Crystal	Symmetry	System	Theory	Result
MnAu₄Mg₃	No. 139	(001) plane strained biaxially by +2.25%, remaining dimensions unchanged	PBEsol+DMFT	highest long-lived on-site d-electron moment in the paramagnetic (PM) phase 3.740 μB; largest equal-time local magnetic moment of any d shell 3.825 μB
ZrMo₂SiC₄	No. 156	+0.5% biaxial strain parallel to (112̄0)	r²SCAN	a-axis length 3.440 Å; c-axis length 10.19 Å; calculated density 5.740 g/cc; average nearest-neighbor distance 1.987 Å; d_min(Zr–first shell) 2.140 Å; longest Zr bond length in the first coordination shell 2.369 Å